tetragonal Ta<sub>2</sub>Cr in I4/mmm, no. 139, (001) surface, 14.5 Å thick film by MACE-MPA-0 (machine-learned potential) → E<sub>surf</sub> 2.62 J m-2